- chalcopyrite zinc silicon arsenide, Mn atom occupying a Zn lattice site, 1 out of 10: r2SCAN+rVV10 substitution energy E_sub 0.22 eV